{"compound": "CH2 on the COD-covered Ru(0001) surface (1.3 COD nm⁻²)", "system": "1.59 nm² cell, cod: 1,5-cyclooctadiene", "method": "rev-vdW-DF2", "sum of net atomic Bader charges over the adsorbate [e]": -0.49, "adsorbate-induced work function change [eV]": -0.09, "highest harmonic vibrational frequency of the adsorbate [cm⁻¹]": 2940}
{"compound": "OH on Ni/Si-terminated NiSi(111) with 13.0 preadsorbed O atoms/nm²", "system": "cell cross-section 1.16 nm^2", "method": "rev-vdW-DF2", "remark": "the surface itself rearranges; the layer rearranges into a lower form than its reference; an adsorbed state may be short-lived; the layer has a lower arrangement that the search missed; may include a further rebuilding of the surface", "sum of net atomic Bader charges over the adsorbate [e]": -0.76, "adsorbate-induced work function change [eV]": 0.15, "highest harmonic vibrational frequency of the adsorbate [cm⁻¹]": 3625}
{"compound": "IrCl(CO)3 adsorbed on Si-terminated IrSi(011) (axes b < a < c) precovered with 7.6 I per nm²", "system": "1.57 nm² cell", "method": "rev-vdW-DF2", "sum of net atomic Bader charges over the adsorbate [e]": -0.07, "adsorbate-induced work function change [eV]": 0.06, "highest harmonic vibrational frequency of the adsorbate [cm⁻¹]": 2105}
{"compound": "Al(CH3)2Cl adsorbed on Al-terminated Al3Ti(110) precovered with 8.6 Br per nm²", "system": "1.4 nm² cell", "method": "rev-vdW-DF2", "remark": "the surface itself rearranges; the layer rearranges into a lower form than its reference; may include a further rebuilding of the surface", "sum of net atomic Bader charges over the adsorbate [e]": -0.01, "adsorbate-induced work function change [eV]": 0.20, "highest harmonic vibrational frequency of the adsorbate [cm⁻¹]": 3013}
{"compound": "W(CH3) adsorbed on Si-terminated tetragonal WSi2(112) precovered with 14.5 Si per nm²", "system": "1.24 nm² cell", "method": "rev-vdW-DF2", "remark": "the surface itself rearranges; the search may have missed a lower arrangement of the layer", "sum of net atomic Bader charges over the adsorbate [e]": 0.14, "adsorbate-induced work function change [eV]": -0.01, "highest harmonic vibrational frequency of the adsorbate [cm⁻¹]": 2993}
{"compound": "SiH2I adsorbed on Si-terminated CoSi2(111) precovered with 5.4 Co per nm²", "system": "cell cross-section 1.12 nm^2", "method": "rev-vdW-DF2", "sum of net atomic Bader charges over the adsorbate [e]": 0.06, "adsorbate-induced work function change [eV]": 0.06, "highest harmonic vibrational frequency of the adsorbate [cm⁻¹]": 1480}
{"compound": "Al(CH3CH(CH2)CH3)Cp adsorbed on Al-terminated NiAl(100)", "method": "rev-vdW-DF2", "remark": "an adsorbate's ring lies on the surface, and has nearly left its metal; some starts fell apart, so it may be short-lived", "sum of net atomic Bader charges over the adsorbate [e]": -2.31, "change in work function due to adsorption of one adsorbate per 1.49 nm² [eV]": 0.04, "highest harmonic vibrational frequency of the adsorbate [cm⁻¹]": 2994}
{"compound": "H2O adsorbed on Rh(211) precovered with 2.8 CH2CHCH2 per nm²", "system": "1.07 nm² cell", "method": "rev-vdW-DF2", "sum of net atomic Bader charges over the adsorbate [e]": 0.02, "adsorbate-induced work function change [eV]": 0.00, "highest harmonic vibrational frequency of the adsorbate [cm⁻¹]": 3471}
{"compound": "RuF4 adsorbed on Al-terminated RuAl(100) precovered with 7.4 C per nm²", "system": "cell cross-section 1.07 nm^2", "method": "rev-vdW-DF2", "remark": "the surface itself rearranges; the layer rearranges into a lower form than its reference; the search may have missed a lower arrangement of the layer", "sum of net atomic Bader charges over the adsorbate [e]": -2.99, "adsorbate-induced work function change [eV]": 0.63}
{"compound": "CO adsorbed on bare InAs(110)", "system": "coverage 0.64 per nm², intact", "method": "r2SCAN+rVV10", "adsorbate charge state from Bader charge analysis (net charge, electron gain negative) [e]": -0.01, "ΔE_vac on adsorption [eV]": -0.14}